DFT results

CoMo₂B₂, film, in (100) orientation,, approximately 11 Å thick
functional: DFT (PBEsol)
lattice constant a: 4.519 Å
lattice constant b: 7.048 Å
mean distance to the nearest neighbour: 2.052 Å
height between the outermost atoms: 9.329 Å

Mg2CdSe2Te (space group Cmc21), (100) surface, 6.5 Å film
functional: PBEsol+D3
remark: doubtful: it includes the strain energy of another functional's geometry
surface energy: 0.6 J/m²